{"formula": "Hf2MoPd", "sg": "P4/mmm", "xc": "HSE06", "formation energy [eV per atom]": -0.49}
{"formula": "lithium arsenide", "sg": "Fm-3m", "xc": "PBEsol", "highest zone-centre vibration of the computed cell [cm⁻¹]": 446.7}
{"formula": "B1 cadmium selenide", "case": "-1% equibiaxial strain in (001)", "xc": "r2SCAN", "calculated band gap [eV]": 0.00, "experimental value": "unstrained CdSe (hexagonal, P63mc): band gap 1.7 eV"}
{"formula": "strontium aluminum tantalate", "sg": "C2/m", "xc": "MACE-MPA-0 (machine-learned potential)", "volume [Å³ per atom]": 12.1}
{"formula": "Rb2AuCl", "sg": "Cmcm", "case": "uniaxially strained by -1.2% along [010]", "xc": "r2SCAN", "remark": "without LO-TO splitting", "highest zone-center phonon frequency [cm⁻¹]": 157}
{"formula": "Ti3Pd2Zn", "sg": "P4mm", "xc": "r2SCAN+D3(BJ)", "density of states within about 0.2 eV of the Fermi level [states/eV per atom]": 0.649, "spin polarisation near the Fermi level [%]": 4.47, "largest spin moment on one atom [μB]": 0.729}
{"formula": "Ga5As4Bi", "sg": "Imm2", "xc": "PET-OMat-S (machine-learned potential)", "remark": "without LO-TO splitting", "highest zone-center phonon frequency [cm⁻¹]": 245}
{"formula": "Mo", "sg": "Im-3m", "xc": "HISS", "calculated band gap [eV]": 0.00, "experimental value": "band gap 0 eV (a metal, no gap)"}